Computed values

[revPBE] monoclinic PdPtGeSi in P2₁, (2,2) superlattice: theoretical E_g = 0.0 eV
[GGA-PBE] hexagonal LiScSeS in P6̄m2, (3,3) superlattice: theoretical E_g = 0.8 eV